DFT results

* BaNiBiO6 in P312: TM computed band gap E_g 0.00 eV
* SiSnO4 in Cmmm: mBJ computed band gap E_g 3.75 eV
* NbVMo2Se8 in Pmm2: r2SCAN+D3(BJ) computed band gap E_g 0.00 eV
* FeAs2O in Pmc21, -1.2% axial strain in the [100] direction: HSE06+D3(BJ) computed band gap E_g 1.65 eV
* ScGaN2 in P4mm: M06-SX computed band gap E_g 1.81 eV
* VPtGa in F-43m: B1WC computed band gap E_g 1.10 eV
* BaSrCrTaO6 in F-43m, under 6 GPa: PBEsol (remark: not the ground state) computed band gap E_g 0.57 eV
* GeInF5 in C2/c: HSE06 computed band gap E_g 4.71 eV
* Sr2CuAg3Te4 in C222: HSE06 computed band gap E_g 1.29 eV
* BaMgSbH in P3m1: DD-RSH-CAM computed band gap E_g 2.26 eV
* MgTl2S4 in R-3m: HSE06+D3(BJ) computed band gap E_g 1.37 eV
* Mg3Zn2O5 in C2/m, -1.5% (010) biaxial strain: DSH computed band gap E_g 6.26 eV